Within PBE+D3, monoclinic InSe (C2/m) (+0.75% uniaxial strain along [010]) is found to have a volume of 27.1 Å³ per atom. Within PBE, KBiTe2 (R-3m) (-0.8% biaxial strain in the (0001) plane) (remark: doubtful) is found to have a static dielectric constant of 32.0. Within PBEsol, Sn2Ge3Si3 (Cm) (-2% uniaxial strain along [100]) is found to have a lattice constant a of 13.23 Å, a lattice constant b of 4.108 Å, a lattice constant c of 7.143 Å, a density of 4.680 g/cm³, a mean distance to the nearest neighbour of 2.428 Å and a shortest distance from Ge to its first shell of neighbours of 2.394 Å. ordered Ta₀.₅Nb₀.₅C (Cm) (+0.5% uniaxial strain along [001]) was studied in PBEsol, where its lattice constant a equals 16.33 Å, its lattice constant b equals 3.141 Å, its lattice constant c equals 5.469 Å, its density equals 11.24 g/cm³, its mean distance to the nearest neighbour equals 2.216 Å and its shortest distance from C to its first shell of neighbours equals 2.210 Å. Within PET-OMAD-S (machine-learned potential), NaLiTa2O6 (R3) (-1.5% uniaxial strain along [11-20]) is found to have an energy relative to the unstrained cell of 1.564 meV/atom and a uniaxial stress, positive in tension of -2.945 GPa. TiMoSi₄ (F222) (+1% uniaxial strain along [100]) was studied in PBEsol, where its lattice constant a equals 4.699 Å, its lattice constant b equals 8.177 Å, its lattice constant c equals 8.498 Å, its density equals 5.211 g/cm³, its mean distance to the nearest neighbour equals 2.504 Å and its shortest distance from Ti to its first shell of neighbours equals 2.534 Å. Within PBEsol, a two-dimensional (2D) nanosheet of ZrSnS₄ is found to have an ionization potential of 6.52 eV. ordered PbS₀.₅Se₀.₅ (P4/mmm) (+2% uniaxial strain along [001]) was studied in BLYP, where its energy relative to the unstrained cell equals 3.243 meV/atom and its uniaxial stress, positive in tension equals 1.669 GPa. Within r²SCAN, CdHg2Zn2Te5 (Imm2) (+1.5% uniaxial strain along [100]) is found to have a computed band gap of 0.46 eV. KLaZr₂O₆ (P4/mmm) (at 10 GPa) was studied in PBEsol, where its mean electron effective mass equals 0.54 electron masses. Within r²SCAN, hcp silver (P6₃/mmc) (-3.6% biaxial strain in the (0001) plane) (remark: doubtful) is found to have an energy relative to the unstrained cell of 30.55 meV/atom. Ga₃Al₂As₃Sb₂ (R3m) was studied in PBEsol, where its volume equals 25.2 Å³ per atom. Zn6SSe4Te (P3m1) was studied in PET-OMat-S (machine-learned potential) (remark: without LO-TO splitting), where its highest zone-center phonon frequency equals 299 cm⁻¹. Within HSE06@PBE, ordered Hf₀.₇₅Zr₀.₂₅O₂ (P4̄m2) (-3% biaxial strain in the (001) plane) is found to have a computed band gap of 6.36 eV. Within PBEsol, LaAsIn₂O₆ (P3̄m1) is found to have a density of 6.230 g/cm³, a mean distance to the nearest neighbour of 2.159 Å, a lattice constant a of 3.674 Å, a lattice constant c of 12.30 Å and a mean distance from the As site to its 6 nearest neighbours of 2.280 Å. Within SevenNet-l3i5 (machine-learned potential), ordered Mg₂Sn₀.₅Ge₀.₅ (P4/mmm) is found to have a bulk modulus of 46 GPa. A sheet of GeS (on the lattice of GeSe) was studied in LAK, where its electron affinity equals 3.22 eV. Li2Cr3O7 (P21/m) was studied in PBE+U, where its volume equals 10.7 Å³ per atom. tin nitride (I4̄3d) was studied in LDA (remark: doubtful: the gap is so narrow that the bands may be inverted), where its hole mass (harmonic mean over directions) equals 1.698 m_e. Within GFN1-xTB (tight binding), ordered Sn₀.₁₂₅Si₀.₈₇₅C (Pm) (+0.75% biaxial strain in the (001) plane) is found to have a mean electron effective mass of 0.60 electron masses. A two-dimensional (2D) nanosheet of Mo₂Se₂TeS (+1.5% biaxial strain in its plane) was studied in PBE, where its energy relative to the unstrained cell equals 5.548 meV/atom and its mean in-plane stress, positive in tension equals 1.742 N/m. In₂Ga₂As₃Sb (Cm) (-4.5% biaxial strain in the (001) plane) was studied in PBEsol, where its longest distance from In to its first shell of neighbours equals 2.741 Å and its strain normal to the (001) plane equals 4.279 %. Within PBE, Ba₄SbNbS₈ (C2/m) (+2.4% uniaxial strain along [010]) is found to have a lattice constant a of 16.51 Å, a lattice constant b of 5.082 Å, a lattice constant c of 10.00 Å, a density of 4.244 g/cm³ and a mean transverse strain of -0.496 %. Within LDA, ordered CdSe₀.₂₅Te₀.₇₅ (R3̄m) is found to have a formation energy of -0.29 eV per atom. Within LDA, In₂Al₅ (C2/m) is found to have a lattice constant a of 8.963 Å, a lattice constant b of 2.972 Å, a lattice constant c of 9.998 Å, a density of 4.564 g/cm³, a mean distance to the nearest neighbour of 2.784 Å and a β of the conventional cell of 95.16 °. A two-dimensional (2D) nanosheet of bismuth telluride (+3% uniaxial strain along a shortest lattice vector, other dimensions held) was studied in PET-OMat-S+D3(BJ) (machine-learned potential), where its energy relative to the unstrained cell equals 4.291 meV/atom and its uniaxial stress, positive in tension equals 1.361 N/m. Within PBE, ordered Hf₁.₅Zr₁.₅N₂ (Cm) is found to have a density of states within about 0.2 eV of the Fermi level of 0.450 states/eV per atom. Within LDA, Cs₂K₃LiO₂Te (P4̄m2) is found to have a computed smallest direct gap of 0.511 eV. Ti₅C₂N₃ (I4/mmm) was studied in MACE-MPA-0 (machine-learned potential) (remark: without LO-TO splitting), where its highest zone-center phonon frequency equals 645 cm⁻¹. RbLaAl2As2 (Pm) was studied in PBE (remark: doubtful: the gap is so narrow that the bands may be inverted), where its hole mass (harmonic mean over directions) equals 0.268 m_e. Zr₃NbMo₂N₆ (Cm) was studied in r²SCAN, where its formation energy equals -1.23 eV per atom. Within SevenNet-0 (machine-learned potential), Ga₃AsP₂ (P3m1) is found to have a formation energy of -0.40 eV per atom.